DFT results

Within SCAN, Na₂H₄InO₄Br (P4/nmm, No. 129) is found to have a m_h* (harmonic average over directions) of 1.563 mₑ.
Within r2SCAN, SiO₂ (P6₃22, No. 182) (under uniaxial strain of -2.4% in the [0001] direction) is found to have a m_h* (harmonic average over directions) of 1.631 mₑ, an elastic strain energy of 6.672 meV atom⁻¹ and a uniaxial stress σ (positive in tension) of -5.491 GPa.
Within TASK, Si₆H₂₂N₂O₆P₂ (P2₁/c, No. 14) (remark: doubtful) is found to have a m_h* (harmonic average over directions) of 4.058 mₑ.
Within r2SCAN, NaInCr2O8 (C2/m) (remark: doubtful) is found to have a m_h* (harmonic average over directions) of 1.990 mₑ.
Lu₃O₄I (P4/mmm, No. 123) was studied in SCAN, where its m_h* (harmonic average over directions) equals 1.169 mₑ.
ordered Ba₀.₅Sr₀.₅Tl₂S₂ (P2/m, No. 10) was studied in LDA, where its m_h* (harmonic average over directions) equals 0.322 mₑ.
Rb₂CsNbO₄ (I4̄2m, No. 121) was studied in r2SCAN (remark: doubtful), where its m_h* (harmonic average over directions) equals 2.968 mₑ.
Within r²SCAN+rVV10, C9H11NS3 (P1) is found to have a m_h* (harmonic average over directions) of 2.888 mₑ.
Within SG4, C4Se6 (P21/c) (at 2 GPa) (remark: doubtful) is found to have a m_h* (harmonic average over directions) of 1.357 mₑ.
CsTaCl₆ (C2/m, No. 12) was studied in r2SCAN (remark: doubtful), where its m_h* (harmonic average over directions) equals 3.317 mₑ.
Na₂TlSbO₄ (I4̄2m, No. 121) was studied in MS1, where its m_h* (harmonic average over directions) equals 1.470 mₑ.
Within r²SCAN+D3(BJ), F (R-3m) (remark: doubtful: two programs disagree under rVV10) is found to have a m_h* (harmonic average over directions) of 4.354 mₑ.
Ga4TeS3 (Pm) was studied in rev-vdW-DF2, where its m_h* (harmonic average over directions) equals 0.341 mₑ.
AuNCO (R3̄, No. 148) was studied in OFR2 (remark: doubtful), where its m_h* (harmonic average over directions) equals 3.974 mₑ.
Within r2SCAN, CdZrO₃ (Pnma, No. 62) (remark: doubtful) is found to have a m_h* (harmonic average over directions) of 4.571 mₑ.
ordered Cd₀.₅Zn₀.₅Te (Pna2₁, No. 33) (under uniaxial strain of -2.4% in the [001] direction) was studied in r2SCAN, where its m_h* (harmonic average over directions) equals 0.243 mₑ, its elastic strain energy equals 4.295 meV atom⁻¹ and its uniaxial stress σ (positive in tension) equals -1.722 GPa.
Within MS-PBEl, MgAl₂Se₄ (Ama2, No. 40) is found to have a m_h* (harmonic average over directions) of 0.887 mₑ.
Within r2SCAN, ZrGeO₄ (P2₁/c, No. 14) is found to have a m_h* (harmonic average over directions) of 1.929 mₑ.
Within BLYP, In2O6BrCl (R3m) is found to have a m_h* (harmonic average over directions) of 2.708 mₑ, a Hill-averaged shear modulus G_H of 5.13 GPa, a VRH-averaged elastic modulus E of 13.41 GPa, a C11 of 29.91 GPa and a C12 of 14.45 GPa.
Within r2SCAN, Mg2In2O5 (P63/mmc) (remark: doubtful) is found to have a m_h* (harmonic average over directions) of 3.468 mₑ.
Y2Si2O7 (P21/m) (+4.5% shear strain between [001] and [010]) was studied in r2SCAN (remark: doubtful), where its m_h* (harmonic average over directions) equals 4.596 mₑ.
Within GLLB-SC, HfSiO4 (I41/amd) (-1% uniaxial strain along [001]) is found to have a m_h* (harmonic average over directions) of 2.560 mₑ.
CsLaSn₂O₆ (P4/mmm, No. 123) (under uniaxial strain of -1.5% in the [001] direction) was studied in r²SCAN+rVV10 (remark: doubtful), where its m_h* (harmonic average over directions) equals 1.907 mₑ.
Within N12, ordered Cs₀.₂₅K₀.₂₅Na₀.₅CdP (I4mm, No. 107) (remark: doubtful) is found to have a m_h* (harmonic average over directions) of 0.575 mₑ.
Within r2SCAN, HgCd3Zn4Te8 (R3m) (+2.4% shear strain between [0001] and [1-100]) is found to have a m_h* (harmonic average over directions) of 0.205 mₑ, an elastic strain energy of 0.960 meV atom⁻¹ and a shear stress τ of 0.399 GPa.
Within HSE06, Na₂AgTlF₆ (R3, No. 146) (remark: doubtful) is found to have a m_h* (harmonic average over directions) of 5.461 mₑ.
Within rev-vdW-DF2, PbSbF₅ (Cc, No. 9) (remark: doubtful) is found to have a m_h* (harmonic average over directions) of 3.897 mₑ.
Within LDA, Ga₄As₃F₃ (Cm, No. 8) (remark: doubtful: the cells may differ in a second way, such as a distortion that only some of them made, so their differences needn't come from the stated change) is found to have a m_h* (harmonic average over directions) of 0.118 mₑ.
Pb₄CdS₄Te (I4/m, No. 87) was studied in revTPSS (remark: doubtful), where its m_h* (harmonic average over directions) equals 0.436 mₑ.
Mn₂GeSe₄ (I4̄2m, No. 121) was studied in LDA (remark: doubtful), where its m_h* (harmonic average over directions) equals 1.304 mₑ.
Within TASK, RaAgSCl (P4/nmm, No. 129) is found to have a m_h* (harmonic average over directions) of 1.907 mₑ.
Within HSE06, tetragonal SrSnO₃ (+3% biaxial strain parallel to (001), zero out-of-plane strain) (remark: doubtful) is found to have a m_h* (harmonic average over directions) of 1.639 mₑ.